Calculations on an ordered monolayer of the thiol C12H10S (R-SH → RS* + ½ H2, R = biphenyl-4-yl) on clean Cu(111) (4.55 molecules/nm², 2 per cell) with rev-vdW-DF2 (remark: not checked against measurements; without the metal adatoms that real thiolates bind) yield a reaction energy per molecule (from the uncoated surface and the gas, negative if favourable) of -1.65 eV and a reaction energy per area (from the uncoated surface and the gas, negative if favourable) of -7.5 eV/nm². Calculations on an ordered monolayer of the phosphonic acid C4H11O3P (R-PO(OH)2 → RPO3H* + H*, R = butyl, H* on a surface anion) on clean alpha-Al2O3 (0001) (5.11 molecules/nm², 1 per cell) with optB88-vdW on rev-vdW-DF2 geometries (remark: not checked against measurements; protons moved, so the layer isn't quite the equation's product; includes a rearrangement of the surface) yield a reaction energy per molecule (from the uncoated surface and the gas, negative if favourable) of -3.97 eV. With optB88-vdW on rev-vdW-DF2 geometries, we obtain for an ordered monolayer of the thiol C10H5F17S (R-SH → RS* + ½ H2, R = 1H,1H,2H,2H-perfluorodecyl) on clean W(110) (2.83 molecules/nm², 1 per cell) (remark: not checked against measurements) a reaction energy per molecule (from the uncoated surface and the gas, negative if favourable) of -3.41 eV. Calculations on an ordered monolayer of the carboxylic acid C5H10O2 (R-COOH → RCOO* + H*, R = butyl, H* on a surface anion) on bare (001)-oriented monoclinic HfO2 surface (2.53 molecules/nm², 2 per cell) with r2SCAN+rVV10 on rev-vdW-DF2 geometries (remark: not checked against measurements; includes a rearrangement of the surface) yield a reaction energy per molecule (from the uncoated surface and the gas, negative if favourable) of -3.25 eV. Calculations on an ordered monolayer of the phosphonic acid C10H6F17O3P (R-PO(OH)2 → RPO3* + H2, R = 1H,1H,2H,2H-perfluorodecyl) on clean Mo(110) (2.86 molecules/nm², 1 per cell) with rev-vdW-DF2 (remark: not checked against measurements) yield a reaction energy per molecule (from the uncoated surface and the gas, negative if favourable) of -3.88 eV, a reaction energy per area (from the uncoated surface and the gas, negative if favourable) of -11.1 eV/nm² and a work function of the uncoated surface of 4.85 eV. With optB88-vdW on rev-vdW-DF2 geometries, we obtain for an ordered monolayer of the amine C18H39N (R-NH2 → RNH2*, R = octadecyl) on pristine anatase TiO2(101) (3.45 molecules/nm², 2 per cell) (remark: not checked against measurements) a reaction energy per molecule (from the uncoated surface and the gas, negative if favourable) of -3.32 eV. Calculations on an ordered monolayer of the carboxylic acid C13H23F3O2 (R-COOH → RCOO* + ½ H2, R = 12,12,12-trifluorododecyl) on clean Ru(0001) (4.54 molecules/nm², 2 per cell) with r2SCAN+rVV10 on rev-vdW-DF2 geometries (remark: not checked against measurements) yield a reaction energy per molecule (from the uncoated surface and the gas, negative if favourable) of -2.56 eV and a work function of the uncoated surface of 5.16 eV. With BEEF-vdW on rev-vdW-DF2 geometries, we obtain for an ordered monolayer of the phosphonic acid C10H6F17O3P (R-PO(OH)2 → RPO3H* + H*, R = 1H,1H,2H,2H-perfluorodecyl, H* on a surface anion) on clean (111) facet of Cu2O (2.15 molecules/nm², 2 per cell) (remark: not checked against measurements; a non-stoichiometric surface may be more stable; a proton has passed between the heads, so the equation gives their average form; includes a rearrangement of the surface) a reaction energy per molecule (from the uncoated surface and the gas, negative if favourable) of -2.66 eV.